Simulation summary

PdPtAl4 (P4/mmm) / WC (remark: doubtful: it includes the strain energy of another functional's geometry) / mixing energy relative to PdAl2 and PtAl2 in the Fm-3m structure: 2.123 meV per atom